First-principles data

MnFeHfSi2 in I-4m2, neutral Hf-on-Fe antisite (HfFe), periodic cell with 25 atoms by PBEsol+DMFT -> long-time d-shell moment in the paramagnet (maximum over sites) 2.303 μ_B, instantaneous d-shell moment (maximum over sites) 2.762 μ_B
quadruple perovskite CaCu3Mn4O12 in Im-3 by PBEsol+DMFT -> long-time d-shell moment in the paramagnet (maximum over sites) 2.941 μ_B, instantaneous d-shell moment (maximum over sites) 3.133 μ_B
CaVF4 in I41md by PBEsol+DMFT -> long-time d-shell moment in the paramagnet (maximum over sites) 2.980 μ_B, instantaneous d-shell moment (maximum over sites) 3.010 μ_B
Ba2CrNbO6 in Fm-3m, substitutional Sc on the Cr site (ScCr), substitution level 1/4 by PBEsol+DMFT (remark: not the ground state) -> long-time d-shell moment in the paramagnet (maximum over sites) 2.913 μ_B, instantaneous d-shell moment (maximum over sites) 3.066 μ_B
Ni2Mo3O8 in P63mc, substitutional Fe on the Ni site (FeNi) (4-fold site), substitution level 1/4 by PBEsol+DMFT (remark: doubtful: a label or description may not fit the structure that was computed) -> long-time d-shell moment in the paramagnet (maximum over sites) 4.693 μ_B, instantaneous d-shell moment (maximum over sites) 4.724 μ_B
thiospinel Lu2FeS4, substitutional Br on the S site (BrS), substitution level 1/16 by PBEsol+DMFT -> long-time d-shell moment in the paramagnet (maximum over sites) 3.442 μ_B, instantaneous d-shell moment (maximum over sites) 3.505 μ_B
Pt4NiGa(010) in Cmmm, 11.1 Å thick film by PBEsol+DMFT -> long-time d-shell moment in the paramagnet (maximum over sites) 0.447 μ_B, instantaneous d-shell moment (maximum over sites) 1.076 μ_B, mass enhancement m*/m 1.441
Ta2NbW3 in Cmmm by PBEsol+DMFT -> long-time d-shell moment in the paramagnet (maximum over sites) 0.044 μ_B, instantaneous d-shell moment (maximum over sites) 1.701 μ_B, mass enhancement m*/m 1.010
AgTl2CrCl6 in C2/m, substitutional Cd on the Tl site (CdTl), substitution level 1/8 by PBEsol+DMFT -> long-time d-shell moment in the paramagnet (maximum over sites) 3.556 μ_B, instantaneous d-shell moment (maximum over sites) 3.679 μ_B
Cr3GaN in R-3m, Si substituting for Ga, 1 in 7 by PBEsol+DMFT -> long-time d-shell moment in the paramagnet (maximum over sites) 0.783 μ_B, instantaneous d-shell moment (maximum over sites) 2.164 μ_B
K2MnSe2 in Ibam by PBEsol+DMFT (remark: not the ground state) -> long-time d-shell moment in the paramagnet (maximum over sites) 4.742 μ_B, instantaneous d-shell moment (maximum over sites) 4.769 μ_B
Ba2Nb5O9 in P4/mmm by PBEsol+DMFT -> long-time d-shell moment in the paramagnet (maximum over sites) 0.147 μ_B, instantaneous d-shell moment (maximum over sites) 1.551 μ_B